## MgCdZn6S8 in #111, Bi(Zn) defect (site 1 of 3), sublattice concentration 1/12
HSE results
remark: doubtful: the run may have ended in a false, metastable or unconverged electronic or spin state
substitutional energy: 3.85 eV

## TaMoN in #129, Hf(Mo) defect, sublattice concentration 1/8
PET-OMat-S (machine-learned potential) results
substitutional energy: 0.36 eV